compound; space group; case; theory; remark; result
monoclinic Ge2TeS; Cm, No. 8; -; an independent-particle absorption spectrum (r²SCAN, shifted to HSE06's gap); -; "absorption onset (α = 1 μm⁻¹) 1.07 eV; high-frequency dielectric constant ε∞ in the independent-particle approximation 23.32; polarization anisotropy of the absorption onset 0.18 eV; calculated blueshift of the optical absorption onset from the electronic band gap 0.08 eV"
Zn2SnSiSb4; I-4; -; r²SCAN with independent particles and r²SCAN's gap, where absorption reaches 1 per μm; -; absorption onset (α = 1 μm⁻¹) 0.77 eV
rhombohedral Au3Cs3As2; R-3m, No. 166; -; r²SCAN+rVV10 with independent particles and r²SCAN+rVV10's gap, where absorption reaches 1 per μm; by direct transitions alone, 0.14 eV above the indirect gap; absorption onset (α = 1 μm⁻¹) 1.69 eV
tetragonal InNaGeTe4; I-4, No. 82; -; r²SCAN+rVV10 with independent particles and HSE06's gap, where absorption reaches 1 per μm; by direct transitions alone, 0.66 eV above the indirect gap; absorption onset (α = 1 μm⁻¹) 2.23 eV
trigonal Mo2Se3S; P3m1, No. 156; gap: HSE06, wavelength: 589, thickness: 500; r²SCAN+rVV10 with independent particles and HSE06's gap, where absorption reaches 1 per μm; by direct transitions alone, 0.65 eV above the indirect gap; absorption onset (α = 1 μm⁻¹) 1.87 eV
monoclinic Hg2Sb4O5Br4; C2/c, No. 15; -; r²SCAN with independent particles and HSE06's gap, where absorption reaches 1 per μm; by direct transitions alone, 0.27 eV above the indirect gap; absorption onset (α = 1 μm⁻¹) 3.21 eV
Hg6TaTe4F9; P3m1; -; r²SCAN with independent particles and HSE06's gap, where absorption reaches 1 per μm; by direct transitions alone, 0.11 eV above the indirect gap; absorption onset (α = 1 μm⁻¹) 2.93 eV
monoclinic Ti2Sr3Li4N6; C2/m, No. 12; -; r²SCAN with independent particles and HSE06's gap, where absorption reaches 1 per μm; by direct transitions alone, 0.24 eV above the indirect gap; absorption onset (α = 1 μm⁻¹) 2.81 eV
CaHfS3; Pnma; -; r²SCAN with independent particles and HSE06's gap, where absorption reaches 1 per μm; -; absorption onset (α = 1 μm⁻¹) 2.49 eV
orthorhombic CaSrSi; Pnma, No. 62; -; r²SCAN+rVV10 with independent particles and r²SCAN+rVV10's gap, where absorption reaches 1 per μm; by direct transitions alone, 0.06 eV above the indirect gap; absorption onset (α = 1 μm⁻¹) 0.72 eV
SrCaAl4Se8; P422; -; r²SCAN with independent particles and G0W0's gap, where absorption reaches 1 per μm; -; absorption onset (α = 1 μm⁻¹) 4.91 eV
CsTaF6; R-3; gap: own, wavelength: 589, thickness: 500; r²SCAN with independent particles and r²SCAN's gap, where absorption reaches 1 per μm; by direct transitions alone, 0.05 eV above the indirect gap; absorption onset (α = 1 μm⁻¹) 7.22 eV
orthorhombic SnCdSeBr2; Cmcm, No. 63; gap: HSE06, wavelength: 589, thickness: 500; r²SCAN with independent particles and HSE06's gap, where absorption reaches 1 per μm; by direct transitions alone, 0.20 eV above the indirect gap; absorption onset (α = 1 μm⁻¹) 3.05 eV
tetragonal SnTiBa2O6; P4mm, No. 99; -; an independent-particle absorption spectrum (r²SCAN, shifted to G0W0's gap); by direct transitions alone, 0.80 eV above the indirect gap; absorption onset (α = 1 μm⁻¹) 5.30 eV
tetragonal ThC2N4; I4/mmm, No. 139; gap: own, wavelength: 589, thickness: 500; r²SCAN with independent particles and r²SCAN's gap, where absorption reaches 1 per μm; -; absorption onset (α = 1 μm⁻¹) 3.56 eV
rhombohedral Mg4KAs3; R-3m, No. 166; gap: HSE06, wavelength: 589, thickness: 500; PBE with independent particles and HSE06's gap, where absorption reaches 1 per μm; -; absorption onset (α = 1 μm⁻¹) 1.51 eV